InCuSb (F-43m), on the lattice of AgCuSb | r2SCAN | electron-phonon interaction constant lambda: 0.369 | 300 K electron mean free path: 13.86 nm